Calculated properties

Formula & Theory & Remark & BDE at 298 K [kJ/mol] \\
\hline
gas-phase reaction SnCl2(OH)2 → SnCl2(OH) + OH & CCSD(T)//PBE0-D3(BJ) & not checked against measurements & 364.8 \\
gas-phase reaction ZnH(OH) → Zn(OH) + H & ωB97M(2)//PBE0-D3(BJ) & - & 341.7 \\